Computed values

Within HSE, rhombohedral SrIn2SnO6 (R-3) (biaxially strained by +1% in the (0001) plane) is found to have an electron band mass of 0.34 m0. rhombohedral C4Si (R3m) (ε = +2.4% along [0001], all other strain components zero) was studied in GGA-PBEsol, where its electron band mass equals 0.43 m0. rhombohedral PbHg2MgTe4 (R3m) was studied in LAK, where its electron band mass equals 0.10 m0. monoclinic InNbO4 (P2/c) was studied in MGGAC (remark: doubtful), where its electron band mass equals 1.22 m0. monoclinic ordered RbTe0.75Se0.25 (Pm) was studied in GGA-PBEsol (remark: doubtful), where its electron band mass equals 0.69 m0. monoclinic BaTa2Se2S4 (Cm) (P = 2 GPa) was studied in r²SCAN (remark: doubtful), where its electron band mass equals 1.20 m0. Within r2SCAN+D3(BJ), C6H3I3 (C2/c) is found to have an electron band mass of 0.88 m0. BeZnSn2As4 (I-42m) was studied in SCAN, where its electron band mass equals 0.12 m0. tetragonal SrCu2SiS4 (P-42c) (P = 6 GPa) was studied in r²SCAN (remark: doubtful), where its electron band mass equals 0.43 m0. Within MS0, wurtzite MgTe (P6_3mc) (-4.5% uniaxial deformation along [11-20]) is found to have an electron band mass of 0.20 m0. rhombohedral NaAg2AlCl6 (R3) was studied in AM05, where its electron band mass equals 0.35 m0. Within DFT-LDA, LiSbO2 (P21/m) (remark: doubtful) is found to have an electron band mass of 0.96 m0. trigonal H8TiN2F6 (P-3m1) was studied in SG4 (remark: doubtful), where its electron band mass equals 9.16 m0. monoclinic ordered CuSbSe0.75S0.25Te (Pm) (under biaxial strain of -3% in the (001) plane, other dimensions fixed) was studied in r2SCAN+D3(BJ), where its electron band mass equals 0.18 m0. Within SCAN+rVV10, trigonal Mg2SiS4 (P-3m1) (+2% uniaxial deformation along [11-20]) is found to have an electron band mass of 0.33 m0. Within mTASK, cubic Y2Si2O7 (Fd-3m) (-1% uniaxial deformation along [110]) (remark: doubtful) is found to have an electron band mass of 1.56 m0. Within PBEsol+D3(BJ), 2H-CuGaO2 (P63/mmc) is found to have an electron band mass of 0.46 m0. Within GGA-PBEsol, monoclinic CaCuSbTe3 (P2_1/m) is found to have an electron band mass of 0.21 m0. Within HLE17, tetragonal ordered Cs0.5Rb1.5PdH4 (P-4) is found to have an electron band mass of 1.17 m0. Within GGA-PBEsol, monoclinic ordered Sn0.25Ge0.75O2 (C2/m) is found to have an electron band mass of 0.21 m0. paraelectric BaAl2O4 (+1.2% uniaxial deformation along [0001]) was studied in HSE, where its electron band mass equals 0.44 m0. monoclinic C12H6N2O2S (P2_1/c) (P = 4 GPa) was studied in rVV10, where its electron band mass equals 3.30 m0. Within mTASK, monoclinic benzene (C6H6) (biaxially strained by +1.5% in the (001) plane) is found to have an electron band mass of 2.19 m0. monoclinic ordered InSe0.5S0.5 (P2/m) was studied in r²SCAN (remark: doubtful: it relaxed to a cell whose proportions differ from the given one's by over 8%), where its electron band mass equals 0.32 m0.